{"compound": "bare InAs(110) surface", "system": "surface As atom (bonded to H and 3 In; 0.4 Å below the adsorbate-free surface's top heavy atom) beside the adsorbed product of the step H2 → H* + H* (H2 dissociates at a bond to H), areal coverage of 0.64 per square nanometer", "method": "r2SCAN+rVV10", "remark": "the product may have lower forms", "bond length As-H [Å]": 1.51, "shortest bond length As-In [Å]": 2.63, "longest bond length As-In [Å]": 2.75}
{"compound": "(001) facet of monoclinic-phase HfO₂, fluorinated to 7.6 bridging F per nm²", "system": "As atom (bonded to 3 H, and to Hf of the surface) of intact adsorbed AsH3, areal coverage of 0.95 per square nanometer", "method": "r2SCAN+rVV10", "remark": "one of several forms of this termination; the surface is metastable, as it has a lower form", "bond length As-H [Å]": 1.50, "bond length As-Hf (to the surface) [Å]": 2.94, "height above the adsorbate-free surface's top heavy atom [Å]": 1.6}